First-principles data

compound & symmetry & case & theory & remark & result \\
\hline
amorphous In-Ga-Zn oxide (In:Ga:Zn = 3:1:1) & - & In atom (bonded to 6 O; 3.67 Å from the defect) at an O vacancy with one H 2.7 Å away (charge -1; as H on metal; the missing O was bonded to 4 In; the metals nearest to the vacant site are In at 1.9 Å, In at 2.3 Å, In at 2.6 Å, In at 2.7 Å and In at 2.8 Å) & r2SCAN & such values missed their lab check, which had only other elements; a learned potential made the glass; it may ionize in a larger cell; metals trap two of the electrons, and in HSE06 such forms are almost never as stable as charge +1 & quadrupole coupling C_Q of ¹¹⁵In -213 MHz; field-gradient asymmetry η 0.46 \\
Ir (iridium) & Fm-3m & (1 1 0) surface, assuming the surface does not reconstruct & RPBE on rescaled PBEsol geometries & not checked against measurements & surface energy 2.6 J/m² \\
adsorbate-free (0001) surface of the α polymorph of Al2O3 & - & band of the Hf-Cl stretch of Cl bonded to Hf (mixed with the motion of the slab's own bonds; 2 modes per cell) at the reacting site before the step HfCl3* → HfCl2* + Cl* (earlier: HfCl4 dissociates at its bond to Cl), in-plane cell area of 1.4 nm² & PBEsol & such values missed their lab check in r2SCAN+rVV10; other bonds also changed, which the equation doesn't show; less sure, as it couples to atoms that were held & harmonic wavenumber (intensity-weighted mean) 375 cm-1 \\
clean MgO(100) surface & - & I atom (bonded to Si, and to Mg of the surface; one of 2 alike) of intact adsorbed SiH2I2, adsorption density 0.71 nm⁻² & HSE06 ΔSCF on r2SCAN+rVV10 geometries & not checked against measurements & core-level I 3d5/2 binding-energy shift (relative to I bonded to Si in gaseous SiH2I2) -2.82 eV \\
CH3CH(CH2)CH3 adsorbate on NiAl(100), Al-terminated & - & - & rev-vdW-DF2 & this method missed its lab check & formation energy (against CH4(g) and H2(g)) 1.48 eV \\
AlN (aluminum nitride) & P63mc & P replacing N at a screw-type threading dislocation with a c-type Burgers vector, screw dislocation, b = [0001], line parallel to b, lowest-energy core configuration found, 1 defect per 10.0 Å of dislocation length & HSE06 on r2SCAN geometries & the same calculation in r2SCAN missed its lab check in Si; the core shifts or is rebuilt, so it depends on the defects' spacing & binding energy to the dislocation (positive if they attract, charge 0) 4.44 eV \\
extra Sc atom in fluorosilicate glass (SiOF) with 7% F & - & ensemble mean over amorphous models, lowest-energy site in each & r2SCAN+rVV10 on r2SCAN geometries & not checked against measurements; the glass is a bond-switching model & transition level above valence band (+3/+2) 1.47 eV; transition level above valence band (+2/+1) 2.24 eV; transition level above valence band (+1/0) 4.91 eV \\
F on O's site in amorphous Ga-Zn oxide (Ga:Zn = 1:1) & - & at an O site originally bonded to Ga at 1.88 Å, Ga at 1.88 Å, Ga at 1.97 Å & HSE06 & a learned potential made the glass; not checked against measurements; one site in one model & Fermi level, counted upwards from the conduction band minimum, at which the ion takes two electrons and parts into a neutral O vacancy and a distant ion (charge +1) 0.01 eV \\